First-principles data

r²SCAN predicts that Rb4CuSi2O7 (P-1) (temp. 300 K) has a four-phonon share of heat-carrying phonon scattering in per cent of 15 and a tunnelling contribution as a percentage of thermal conductivity of 18.
r²SCAN predicts that the hafnium platinum silicide HfPtSi2 (Cmcm) has an electric field gradient asymmetry η at the hafnium nucleus of 0.87, an electric field gradient V_zz at Pt of -11.4 ×10²¹ V/m² and an electric field gradient asymmetry η at the platinum nucleus of 0.05.
r²SCAN+SOC predicts that orthorhombic silicon diphosphide (Pbam) has an intrinsic electrical conductivity in the a direction divided by the relaxation time at 600 K of 5.9e-06 ×10¹⁸ per Ω m s, a ratio of b-axis electrical conductivity to relaxation time at 600 K without doping of 5.5e-06 ×10¹⁸ per Ω m s and a σ_c/τ (undoped, 600 K) of 3.3e-05 ×10¹⁸ per Ω m s.
r²SCAN+SOC predicts that electron transport in barium niobium oxide Ba5Nb2O10 (Cmc2_1) has a maximum PF/τ at 600 K of 12 ×10¹⁰ W/(m K² s) and a maximum PF/τ at 900 K of 15 ×10¹⁰ W/(m K² s).
r²SCAN+rVV10 predicts that LiCoO2(0001)/Si2N2O(100) has a work of separation W_sep of 0.95 J/m^2 and an interface dipole (ID) of -2.29 eV.
r²SCAN+rVV10 gives the ruthenium vanadium selenide RuVSe4 (P1) a ρλ figure of merit along the worst transport axis of 180 ×10⁻¹⁶ Ω m².
r²SCAN with HSE06 band edges gives an Al substitutional on Si (Al_Si) in Ag10Si4O13 (P-1) (2i site at (0.22, 0.58, 0.75), in equilibrium with the host's decomposition products) (remark: further charges may be stable) a defect formation enthalpy with the Fermi energy at midgap of 0.91 eV.
r²SCAN predicts that ScPtAl4 (Cmcm) has an electric field gradient V_zz at Pt of 10.9 ×10²¹ V/m² and an electric field gradient asymmetry η at the platinum nucleus of 0.55.
r²SCAN predicts that SrYMnS4 (P-1) has a largest on-site spin moment (sphere-integrated) of 3.55 μB.
r²SCAN predicts that Na3Y(CO3)3 (Ama2) (temp. 300 K) has a lattice thermal conductivity κ_L in the a direction of 1.5 W/mK, a lattice thermal conductivity along the b axis of 1.3 W/mK and a c-axis lattice thermal conductivity of 1.3 W/mK.
r²SCAN+SOC predicts that the manganese cobalt zinc carbide MnCo2ZnC (P4/mmm) has an orbital magnetic moment of manganese with spins along c of 0.014 μB, an orbital magnetic moment of zinc with spins along c of -0.003 μB, an orbital magnetic moment of carbon with spins along c of -0.002 μB and a Mn orbital magnetic moment (spin quantization axis along a) of 0.019 μB.
r²SCAN gives the calcium cobalt carbide CaCoC2 (Amm2) a mean atoms-in-molecules (AIM) charge on Ca of 1.45 e, a mean atoms-in-molecules (AIM) charge on Co of 0.32 e and a mean atoms-in-molecules (AIM) charge on C of -0.89 e.
r²SCAN+rVV10 with HSE06 band edges predicts that a F substitutional on O (F_O) in Rb5LiO2Te (P4/mmm) (at the chemical potential limit most favorable to the defect) (remark: further charges may be stable) has a formation energy at the VBM for charge state +1 of -0.99 eV and a formation energy at the VBM for charge state 0 of 0.86 eV.
r²SCAN+U+rVV10 gives MnOF2 (P-1) an electron DOS mass m_de of 30 mₑ, an effective density of states in the conduction band at 300 K of 4.2e+21 cm^-3, an energy separation to the next conduction band of the same spin of 0.12 eV, a m_h of 38 mₑ, an effective mass of holes within the layers of 26 mₑ and a density of states effective mass of holes of 20 mₑ.
r²SCAN gives SrAgAuIn (R3m) an electric field gradient V_zz at Au of 25.1 ×10²¹ V/m², an electric field gradient asymmetry η at the gold nucleus of 0.00, an absolute value of the nuclear quadrupole coupling constant of gold of 332 MHz and a highest zero-field quadrupole resonance frequency of the Au nuclei of 166 MHz.
HSE06 gives the radium europium bismuth oxide Ra2EuBiO6 (R-3) a theoretical E_g (direct) of 3.23 eV.
r²SCAN+rVV10 gives zinc tin arsenide (R3m) a one-dimensional rms displacement of Zn atoms at 0 K of 0.049 Å, a one-dimensional rms displacement of Sn atoms at 0 K of 0.039 Å and a one-dimensional rms displacement of As atoms at 0 K of 0.043 Å.
r²SCAN with HSE06 band edges predicts that a W substitutional on Ta (W_Ta) in alumotantite (aluminum tantalate) has a (1+/0) thermodynamic transition level above the valence band edge of 3.71 eV, a (1+/0) thermodynamic transition level below the conduction band edge of 1.25 eV, a (0/1-) thermodynamic transition level above the valence band edge of 4.13 eV, a (0/1-) thermodynamic transition level below the conduction band edge of 0.83 eV, a (1-/2-) thermodynamic transition level above the valence band edge of 4.70 eV and a (1-/2-) thermodynamic transition level below the conduction band edge of 0.26 eV.
r²SCAN+rVV10 with HSE06 band edges gives the FeAl3Si2(001)/BiInO3(110) interface (remark: this method failed a lab check: a barrier's change between two metals on one substrate) an E_c − E_F at the interface of 0.88 eV.
r²SCAN with HSE06 band edges gives a W substitutional on Ta (W_Ta) in barium tantalum fluoride BaTaF7 (Pa-3) a (1+/0) thermodynamic transition level above the valence band edge of 5.13 eV, a (1+/0) thermodynamic transition level below the conduction band edge of 2.93 eV, a (0/1-) thermodynamic transition level above the valence band edge of 6.34 eV and a (0/1-) thermodynamic transition level below the conduction band edge of 1.72 eV.
r²SCAN predicts that the sodium mercury fluoride Na3HgF6 (R3) has an electric field gradient V_zz at Hg of 1.08 ×10²¹ V/m², an electric field gradient asymmetry η at the mercury nucleus of 0.00, an absolute value of the nuclear quadrupole coupling constant of mercury of 10.1 MHz and a highest zero-field quadrupole resonance frequency of the Hg nuclei of 5.06 MHz.
r²SCAN+U gives YVO3 (P21/c) a c-axis hole effective mass of 3.4 mₑ, a m_h* along b of 33 mₑ and a hole effective mass along [100] of 34 mₑ.
r²SCAN with HSE06 band edges gives an Al substitutional on Ti (Al_Ti) in TiSi2O6 (C2/c) a (1+/0) thermodynamic transition level above the valence band edge of 0.51 eV.
r²SCAN+SOC gives the molybdenum chromium silicide Mo2CrSi (Ama2) a MCA constant of 0.012 MJ/m³ and an anisotropy energy E_ani of 0.0040 meV per magnetic atom.